HSE06 ΔSCF on r2SCAN+rVV10 geometries predicts that a C atom (bonded to 2 H, N and C; one of 2 alike) of intact adsorbed HNEt2 on amorphous HfO2 with 6.7 OH per nm² (coverage 0.84 per nm²) (remark: its lab check passed, but had no case like this; one small patch, and a learned potential made the glass) has a core-level C 1s binding energy (from the vacuum level of the adsorbate-free surface, calibrated to one measured line) of 290.43 eV.